Calculated properties

We ran r²SCAN+rVV10//rev-vdW-DF2 on Pt(CH3)2(CO)2 on the Si-terminated PtSi(011) surface (axes b < a < c) with a precoverage of 15.8 Si per nm² (periodic surface cell of 1.58 square nanometres) (remark: the same calculation in rev-vdW-DF2 missed its lab check on clean surfaces; the surface itself rearranges; the search may have missed a lower arrangement of the layer) and found that its adsorbate binding energy (negative = attractive) is -1.16 eV.